Calculated properties

[r2SCAN+rVV10] C15 TiCo2 [#227], point defect Al_Co, substituted fraction x = 1/16: substitution energy = -0.81 eV
[PET-OMat-S (machine-learned potential)] Sc6As2P3S [#2], point defect Ti_Sc (next to 1 As, 3 P and 2 S), substituted fraction x = 1/18: substitution energy = 1.28 eV
[AM05] ordered In0.75Ga0.25Bi [#215], point defect Zn_Ga, substituted fraction x = 1/4 (remark: doubtful: it includes the strain energy of another functional's geometry): substitution energy = 0.13 eV
[HSE06] Ge8SSe7 [Pm], Br substituting for Se (site 3 of 5), 1 in 14 (remark: doubtful: it includes the strain energy of another functional's geometry): substitution energy = 0.94 eV